Calculated properties

Q: What does hybrid DFT (HSE06) give for Ba3SrCd2S6 (Cm)?
A: The computed smallest direct gap is 3.120 eV.

Q: What does DFT (r2SCAN) give for Ag1 Cu1 Hg1 S4 Sn1 (I-4) (biaxially strained by +1.5% in the (001) plane)?
A: The lattice constant a is 5.823 Å, the lattice constant c is 10.90 Å, the density is 5.564 g/cm³, the mean distance to the nearest neighbour is 2.384 Å, the shortest distance from Sn to its first shell of neighbours is 2.443 Å and the longest distance from Sn to its first shell of neighbours is 2.443 Å.

Task: estimate the PBEsol+DMFT result for Hf2 N6 Ti3 Zr1 (C2/m) (6 GPa).
Answer: computed band gap 0.00 eV

Q: What does DFT (r2SCAN) give for Au1 Cu1 Ir1 Ti1 (Pmmm) (at the lattice parameters of TiIrRhCu)?
A: The phonon-limited resistivity at 300 K is 22.4 μΩ cm.

Q: What does vdW-DF-cx give for P1 Pd1 Sc1 (F-43m)?
A: The hole mass (harmonic mean over directions) is 0.234 m_e, the shear modulus (Hill average) is 41.90 GPa, the Young's modulus (Hill average) is 113.4 GPa, the elastic constant C11 is 160.4 GPa and the elastic constant C12 is 113.2 GPa.

Q: What does DFT (r2SCAN) give for S3 Se1 Zn4 (Pmm2)?
A: The volume is 20.3 Å³/atom.

Q: What does DFT (PBEsol) give for Rh1 W1 (P4/nmm)?
A: The volume is 14.6 Å³/atom.

Task: estimate the hybrid DFT (HSE06) result for Nb4TiCN4 (P-6m2).
Answer: computed band gap 0.00 eV

Task: estimate the r2SCAN+rVV10 result for Ag1 Ca1 Cl1 Se1 (R-3m).
Answer: volume 24.2 Å³/atom

Q: What does DFT (PBEsol) give for C5 Nb2 Ru1 W2 (P3m1)?
A: The volume is 10.5 Å³/atom.

Q: What does DFT-LDA give for Ca4BiTe2Br (I4/mmm) (at 1.5 GPa)?
A: The volume is 28.7 Å³/atom.

Q: What does DFT (PBEsol) give for Al4 N1 P3 (Amm2) ((001) plane strained biaxially by +1.5%, remaining dimensions unchanged)?
A: The energy relative to the unstrained cell is 5.040 meV/atom and the mean in-plane stress, positive in tension is 3.034 GPa.

Task: estimate the hybrid DFT (HSE06) result for epsilon-tantalum nitride (P-62m) (biaxially strained by -1.6% in the (0001) plane) (remark: without LO-TO splitting).
Answer: top optical phonon 752 cm-1

Q: What does DFT (r2SCAN) give for Au1 Ba2 Cu1 (Amm2)?
A: The density is 6.689 g/cm³, the mean distance to the nearest neighbour is 3.038 Å, the lattice constant a is 4.669 Å, the lattice constant b is 4.609 Å, the lattice constant c is 12.35 Å and the mean distance from the Ba site to its 7 nearest neighbours is 3.448 Å.

Q: What does optB88-vdW give for Pt5Ag3 (R-3m) (on the lattice of Pt5Pd3)?
A: The density of states within about 0.2 eV of the Fermi level is 0.715 states/eV per atom.

Task: estimate the DFT (r2SCAN) result for Ca3 H2 N4 Sr1 (P1).
Answer: volume 15.5 Å³/atom